Calculated properties

* InB2Sb3 (#44), (100) face, t_film = 7.9 Å: DFT (PBE) mean NN distance 2.373 angstrom, slab thickness d between the centres of the outermost atoms 6.753 angstrom, shortest interatomic contact 2.257 angstrom
* PtPdTe2 (#12), (001) face, t_film = 6.8 Å: DFT (PBE) mean NN distance 2.584 angstrom, slab thickness d between the centres of the outermost atoms 5.343 angstrom, shortest interatomic contact 2.581 angstrom
* Zr2CN (#166), (11-20) face, t_film = 9.8 Å: DFT (PBEsol) mean NN distance 2.217 angstrom, slab thickness d between the centres of the outermost atoms 8.109 angstrom, shortest interatomic contact 2.170 angstrom
* Mo2WSi6 (#21), (001) face, t_film = 19.9 Å: DFT (PBE) mean NN distance 2.535 angstrom, slab thickness d between the centres of the outermost atoms 17.75 angstrom, shortest interatomic contact 2.440 angstrom